one Cr atom on free-standing monolayer 1H-MoS2 with one S vacancy in the upper face, at 2% biaxial tension (where it lands from below) was studied in r²SCAN+rVV10, where its Bader charge of Cr equals 0.95 e, its local magnetic moment on the Cr atom from Hirshfeld partitioning equals 4.26 Bohr magnetons, its net spin magnetization equals 4 Bohr magnetons, its minimum Cr–S distance equals 2.37 angstrom and its minimum Cr–Mo distance equals 2.84 angstrom.
Within r2SCAN, vacancy-mediated migration of chromium in TiSi2 in Cmcm (on Ti's site, paired with a vacancy of Ti, axes a < c < b) is found to have a net Bader charge of the Cr atom in the transition state of 0.60 e, a magnetic moment of Cr at the transition state of 1.91 Bohr magnetons, a relaxation volume ΔV_rel at the transition state of 0.6 Å³, a nearest chromium-silicon distance at the transition state of 2.49 angstrom and a nearest chromium-titanium distance at the transition state of 3.03 angstrom.
Within r2SCAN, Cr_i migration in Nb2N in P-31m is found to have a net Bader charge of the Cr atom in the transition state of -0.09 e, a magnetic moment of Cr at the transition state of 0 Bohr magnetons, a relaxation volume ΔV_rel at the transition state of 12.8 Å³, a nearest chromium-niobium distance at the transition state of 2.05 angstrom and a nearest chromium-nitrogen distance at the transition state of 2.15 angstrom.
Within r2SCAN, vacancy-mediated migration of chromium in TiSi in Pnma (on Ti's site, paired with a vacancy of Ti, axes b < c < a) is found to have a net atomic charge of Cr from Bader analysis, lowest-energy state of 0.66 e, a Cr magnetic moment in the lowest-energy configuration of 2.51 Bohr magnetons, a defect-induced volume change upon relaxation, lowest-energy state of -4.8 Å³, a shortest Cr-Si distance in the lowest-energy state of 2.52 angstrom and a shortest Cr-Ti distance in the lowest-energy state of 3.21 angstrom.
Cr on Al's site in TiAl3 in I4/mmm (the lowest of the inequivalent sites) was studied in r2SCAN, where its Bader charge on Cr equals -0.32 e, its local magnetic moment on Cr equals 3.05 Bohr magnetons, its relaxation volume equals 0.8 Å³, its minimum Cr-Al distance equals 2.69 angstrom and its minimum Cr-Ti distance equals 2.86 angstrom.
Cr migration by the vacancy mechanism in WC in P-6m2 (on W's site, paired with a vacancy of W) was studied in r2SCAN, where its net atomic charge of Cr from Bader analysis, lowest-energy state equals 1.18 e, its Cr magnetic moment in the lowest-energy configuration equals 0 Bohr magnetons, its defect-induced volume change upon relaxation, lowest-energy state equals -6.0 Å³ and its shortest Cr-C distance in the lowest-energy state equals 2.06 angstrom.